[HSEsol] Ni3Te2Se4 (space group C2/m), (110)-oriented surface, 14.4 Å film (remark: doubtful: it includes the strain energy of another functional's geometry): surface energy = 0.82 J/m²
[DFT-PBEsol] ordered Mg0.2Hg0.4Zn0.4Te (space group Imm2), (100)-oriented surface, 6.7 Å film: surface energy = 0.28 J/m²
[DFT-r2SCAN] KCl2 (potassium chloride) (space group C2/m), (010)-oriented surface, 8.6 Å film: surface energy = 0.31 J/m²
[LAK] NbN (niobium nitride) (space group I4_1md), (110)-oriented surface, 7.1 Å film (remark: doubtful: it includes the strain energy of another functional's geometry): surface energy = 2.60 J/m²
[MACE-MPA-0 (machine-learned potential)] Zr2NiP2 (space group P63/mmc), (11-20) surface, 5.6 Å film: surface energy = 1.80 J/m²
[N12] La2Sc2Ge2N (space group I4/mmm), (100)-oriented surface, 10.9 Å film (remark: doubtful: it includes the strain energy of another functional's geometry): surface energy = 1.41 J/m²
[N12] CaZnP (calcium zinc phosphide) (space group C2/m), (001)-oriented surface, 12.5 Å film: surface energy = 0.43 J/m²
[optPBE-vdW] MgZn2N2 (space group P-3m1), (10-11) surface, 7.7 Å film (remark: doubtful: it includes the strain energy of another functional's geometry): surface energy = 1.07 J/m²
[PET-OMAD-S (machine-learned potential)] Mg3HfAu4 intermetallic (space group P4/mmm), (110)-oriented surface, 9.1 Å film: surface energy = 1.05 J/m²
[r2SCAN+SOC] Ag3Cu4 intermetallic (space group R-3m), (11-20)-oriented surface, 4.1 Å film (remark: doubtful: it includes the strain energy of another functional's geometry): surface energy = 1.29 J/m²
[DFT-r2SCAN] Pd2B (palladium boride) (space group Pnnm), (110)-oriented surface, 10.4 Å film: surface energy = 1.44 J/m²
[DFT-PBEsol] Ti2ZnGe3 (titanium zinc germanide) (space group Amm2), (010)-oriented surface, 3.7 Å film: surface energy = 1.79 J/m²